Simulation summary

formula & space group & theory & W 5d PDOS at E$_F$ (states/eV/W atom) & Cr 3d PDOS at E$_F$ (states/eV/Cr atom) & B 2p PDOS at E$_F$ (states/eV/B atom) \\
\hline
WCr3B2 & Fmm2 & DFT (r2SCAN) & 0.49 & 1.17 & 0.081 \\